[revTPSS] SiAsS in P-1, #2, sheet, 1 layer: ionization energy = 5.61 eV
[r²SCAN] CaInO2Cl in C2/m, #12, (100) surface plane, 21.6 Å film: ionization energy = 6.66 eV